{"formula": "nickel monosilicide", "sg": "Pnma", "case": "freestanding 1.11-nm-thick (001)-oriented thin film, slab of 16 atomic layers cleaved to leave Si 0.59 Å above the underlying Ni plane on each face, upper face carrying an ordered array of 5.9 F adatoms per nm²", "xc": "DFT-r2SCAN", "relaxed interlayer distance between layers 1 and 2 from the top [angstrom]": 0.634, "relaxed interlayer distance between layers 2 and 3 from the top [angstrom]": 0.606, "relaxed interlayer distance between layers 3 and 4 from the top [angstrom]": 0.440}